We ran r2SCAN shifted to the HSE06 gap on tetragonal Sr$_{2}$H$_{2}$Po (space group I4/mmm) and found that its n(0) is 2.39, its optical dielectric constant is 5.70, its n at 589 nm is 2.61, its Δn (long-wavelength limit) is 0.001, its Δn at 589 nm is 0.033 and its direct optical absorption onset E$_{onset}$ at 1 μm⁻¹ is 2.66 eV.